Computed values

Q: What does HSE06 + transition-state theory with r²SCAN prefactors give for interstitial H in loosely packed, low-density amorphous InGaZnO$_4$ (5.24 g/cm³) (168-atom sample no. 4) (remark: a learned potential made the glass; the activation energy is too high, to judge by measurements)?
A: The log10 D (cm²/s) at 100 °C, q = +1 is -18.8, the log10 D (cm²/s) at 200 °C, q = +1 is -15.4, the log10 D (cm²/s) at 300 °C, q = +1 is -13.1 and the log10 D (cm²/s) at 400 °C, q = +1 is -11.6.